Computed values

DFT-r2SCAN gives the (0001) face of SnGa2Co2 (No. 164) (14.6 Å slab) a specific surface energy of 1.62 J m-2.
DFT (LDA) predicts that the (110) surface of MnP-type IrSi (Pnma) (7.0 Å film) (remark: doubtful: it includes the strain energy of another functional's geometry) has a specific surface energy of 2.59 J m-2.
HISS gives the (110) face of BiSnAg (No. 107) (11.9 Å slab) (remark: doubtful: it includes the strain energy of another functional's geometry) a specific surface energy of 0.36 J m-2.
WC predicts that the (110) surface of Rh3Cu7 (C2/m) (3.5 Å film) (remark: doubtful: it includes the strain energy of another functional's geometry) has a specific surface energy of 2.45 J m-2.
DFT (LDA) predicts that the (11-20) face of InSbSnS (No. 160) (9.5 Å slab) (remark: doubtful: it includes the strain energy of another functional's geometry) has a specific surface energy of 0.35 J m-2.
DFT-PBEsol predicts that the (10-10) face of Au4Y2Mg3 (No. 164) (12.3 Å slab) (remark: doubtful: the cell's symmetry or starting geometry may have kept it from a lower structure) has a specific surface energy of 1.20 J m-2.
DFT (LDA) predicts that the (100) face of SnNiRhLaSb (No. 129) (8.8 Å slab) (remark: doubtful: it includes the strain energy of another functional's geometry) has a specific surface energy of 1.27 J m-2.
DFT-PBEsol predicts that the (010) face of NaO (disodium peroxide) (No. 71) (4.8 Å slab) has a specific surface energy of 0.44 J m-2.
DFT-HSE06 predicts that the (10-10) face of ZnTi6Te2 (No. 189) (12.2 Å slab) (remark: doubtful: it includes the strain energy of another functional's geometry) has a specific surface energy of 1.47 J m-2.
r2SCAN+SOC predicts that the (001) face of ordered Ta0.5Nb0.5C (No. 141) (6.7 Å slab) (remark: doubtful: it includes the strain energy of another functional's geometry) has a specific surface energy of 1.61 J m-2.
r2SCAN+D3(BJ) predicts that the (100) face of ordered CdS0.5Te0.5 (No. 31) (10.9 Å slab) has a specific surface energy of 0.43 J m-2.
SevenNet-l3i5 (machine-learned potential) gives the (100) face of PbSr4Se5 (No. 87) (9.8 Å slab) a specific surface energy of 0.43 J m-2.
DFT-PBEsol gives the (10-10) face of Ni3Sr2 (No. 164) (14.0 Å slab) a specific surface energy of 1.21 J m-2.
BEEF-vdW gives the (100) face of VTi2Ge2 (No. 127) (9.8 Å slab) (remark: doubtful: it includes the strain energy of another functional's geometry) a specific surface energy of 2.21 J m-2.
r2SCAN+D3(BJ)-ATM predicts that the (010) face of Sn4Au4Cu3Ag (No. 12) (13.1 Å slab) has a specific surface energy of 0.96 J m-2.
EAM (force field) predicts that the (11-20) face of AlTa (No. 194) (8.7 Å slab) has a specific surface energy of 1.60 J m-2.